Compound & Symmetry & Functional & Static dielectric constant ε_0 \\
\hline
FrRbNa2OBr2 & I4mm & DFT (LDA) & 7.0 \\